Simulation summary

Compound, Symmetry, Case, Theory, Remark, WF [eV]
Co2Pd, P-62m, "(10-10) surface, 7.8 Å film", HSEsol, -, 4.44
ZnCo₂Y, #160, "(112̄0) face, 4.0 Å thick film", DFT-PBEsol, -, 4.27
Cr₃Ca₂O₈, #12, "(110) face, 5.1 Å thick film", DFT (r2SCAN), -, 5.07
CuNi₂, #15, "(010) face, 8.6 Å thick film", DFT-PBEsol, -, 5.10
Ga₅Rh₆Sc, #65, "(010) face, 6.4 Å thick film", optB88-vdW, -, 5.02
Zn₂Ag₂CaBa, #164, "(112̄0) face, 9.3 Å thick film", DFT (LDA), -, 3.27
Mo₄Sc₃, #139, "(101) face, 9.4 Å thick film", DFT (r2SCAN), -, 3.59
V₂Nb₄C₃, -, "(101̄0)-oriented film, ~9 Å thick ({11-20} of the parent hexagonal lattice), outermost Nb replaced by Ta", HISS, doubtful, 3.30
Al₃PdY₃Si₂, -, "(101̄0)-oriented film, ~12 Å thick, indexed on the ordered crystal's axes, outermost Y replaced by Gd", hybrid DFT (HSE06), -, 2.76
Al₃ZnNb₂, #194, "(101̄0) face, 13.3 Å thick film", DFT-PBEsol, -, 4.24
NbNiCuAl, F-43m, "(110) surface, 10.6 Å film", DFT-PBEsol, -, 4.74
Zn₂IrGe, -, "(0001)-oriented film, ~8 Å thick, indexed on the ordered crystal's axes, outermost Zn replaced by Cd", hybrid DFT (HSE06), -, 2.99
InCoIrSc, #216, "(110) face, 8.9 Å thick film", hybrid DFT (HSE06), -, 4.16
Ga₂ZnPdSc₄, -, "(112̄0)-oriented film, t_film ≈ 9 Å, surface ∥ parent {110}_cubic, outermost Ga → Al", DFT-PBEsol, -, 3.72
Ag₃Mg₄Ge, #166, "(112̄0) face, 11.6 Å thick film", hybrid DFT (HSE06), -, 4.00
CoPTe, P21/c, "(010) surface, 11.5 Å film", BLYP, -, 4.39